Calculated properties

We ran ωB97M-V//r2SCAN+rVV10 on the etch step (*O)2Si(OH)2 + H2O(g) + H2O(g) → (*O)Si(OH)3 + *OH + H2O(g) (H2O breaking the Si-O back bond, with a second H2O as the proton's relay; once the site has reacted with 1 H2O) on OH-terminated α-cristobalite SiO2(101) (4.9 single silanols/nm²) (1.63 nm² slab cell) (remark: not checked against measurements) and found that its co-adsorption energy of both molecules before reaction (negative if bound) is -1.27 eV, its reaction energy (from the separated reactants to the separated products) is -0.13 eV, its reaction energy (from the separated reactants to the separated products, at the best site found) is -0.22 eV, its reaction energy (from the separated reactants to the adsorbed products, before desorption) is -0.73 eV and its desorption energy of the gaseous product is 0.60 eV. When the etch step (*Si)GeH2Cl + HF(g) + H2O(g) → *SiH + GeH2ClF(g) + H2O(g) (HF breaking the last Ge-Si back bond, with H2O as the proton's relay) on Si(111) with one H on each top Si atom (1.15 nm² slab cell) is calculated with HSE06-D3(BJ)//r2SCAN+rVV10 (remark: not checked against measurements), the co-adsorption energy of both molecules before reaction (negative if bound) is -0.75 eV, the reaction energy (from the separated reactants to the separated products) is 0.23 eV, the reaction energy (from the separated reactants to the adsorbed products, before desorption) is -0.36 eV and the desorption energy of both gaseous products is 0.59 eV. When the etch step (*N)2(*NH)Si(NH2) + HF(g) + HF(g) → (*N)(*NH)SiF(NH2) + *NH + HF(g) (HF breaking the Si-N back bond (to *N), with a second HF as the proton's relay) on a-Si3N4 with 4.3 NH2/nm² and 4.3 NH/nm² (at the Si atom initially coordinated to four N atoms at 1.71, 1.71, 1.81 and 1.85 Å, breaking the 1.81 Å bond, 1.16 nm² supercell) is calculated with r2SCAN+rVV10 (remark: not checked against measurements; a lower adsorbed state, with the proton already passed, may exist; a proton is already shared or passed in the adsorbed state; one patch of a glass that a learned potential made; one site of one small amorphous model; the surface is metastable, as it has a lower form), the co-adsorption energy of both molecules before reaction (negative if bound) is -1.76 eV.